compound; case; theory; remark; result
(10-10)-plane 180° domain wall of wz-AgI; the zigzag inversion boundary IDB*, at +3% biaxial strain across the polar axis; HSE06 on r2SCAN+rVV10 geometries; "not checked against measurements; small changes of the gap are unreliable"; "calculated band gap (of a single domain, on the supercell's k-mesh) 2.6 eV; calculated band gap (with the walls, on the supercell's k-mesh) 2.5 eV; valence band edge relative to a single domain's -0.02 eV; conduction band edge relative to a single domain's -0.07 eV"
wz-AlN:Mg,Ta with 25% Mg and 12.5% Ta as percentages of all cation sites; (0001) film at 0% biaxial strain, one quasi-random Al30Mg12Ta6N48 cell; HSE06 on r2SCAN+rVV10 geometries; this method missed its lab check; calculated band gap (counting any defect levels) 2.8 eV